Crystal  Symmetry  Case  Functional  Result
GaAl2N3  I-4m2  under biaxial strain of -1% in the (001) plane  GGA-PBEsol  lattice constant a 3.096 Å; lattice constant c 13.36 Å; density 4.297 g/cm³; mean distance to the nearest neighbour 1.897 Å; shortest distance from Ga to its first shell of neighbours 1.939 Å; longest distance from Ga to its first shell of neighbours 1.939 Å
Ca2Al4Se3S5  P1  -  LDA  theoretical band gap 3.2 eV